Calculated properties

According to the mean of r2SCAN and BEEF-vdW, O adsorbed on monolayer Mo on Pd/Pt(111) has a O adsorption energy at 1/4 ML of -4.16 eV, a O adsorption energy from 1/4 to 1/2 ML of -4.12 eV and an energy of swapping the top two layers under oxygen of 0.64 eV/atom.

At the PET-MAD (a learned potential) level, a Σ7(123) grain boundary in Mo with S in hole 1 and Cl for its roomy atom shows a segregation energy per defect of -2.27 eV, a boundary energy of -2.16 J/m² and an excess volume of 1.76 Å.

According to r²SCAN, a Σ17(410) grain boundary in Rh with N in hole 1 and O in hole 3 and its roomy atom taken out and N for its tight atom has a segregation energy per defect of -1.30 eV, a boundary energy of -0.147 J/m², an excess volume of 1.35 Å and a specific resistance of 0.8803 fΩ m².

According to r2SCAN (our DFT code, relaxing), Cu Σ3(110) twist GB (form 2) with S_i (site 3) + Cu vacancy (tight site) has a segregation energy per defect of -0.902 eV, a boundary energy of 0.471 J/m² and an excess volume of 0.830 Å.

At the r2SCAN (VASP, relaxed) level, Se for Si in the film (site 2, with 5 Ti and 2 Si as neighbours) at a contact of amorphous Ti0.50(Si,Ge)0.50 on Si0.5Ge0.5, sample 4 shows a segregation energy from the bulk of -1.78 eV, a shift of the electron barrier of 0.120 eV and a volume added by the dopant of 9.69 Å³.

At the HSE06 level, the Ge hop at Si(110)/SiO2 (interface model D, path Si¹⁺-O-Si⁴⁺, across #16, Si-O-Si = 140°) shows a formation energy relative to the atom in crystalline Si of 3.08 eV, an energy change in the hop of 1.55 eV and a migration barrier of 1.56 eV.

According to PET-MAD (a learned potential), oxygen on Pt(111) at +2% strain has a O adsorption energy at 1/4 ML of -2.26 eV, a O adsorption energy from 1/4 to 1/2 ML of -1.66 eV, a O adsorption energy from 1/2 to 1 ML of -0.634 eV and a upright O vibration at 1/4 ML of 433 cm⁻¹.

According to PET-MAD (a learned potential), the Si-doped W Σ3(112) GB (substitution at the compact site) has a segregation energy per defect of -0.671 eV and an excess volume of 1.11 Å.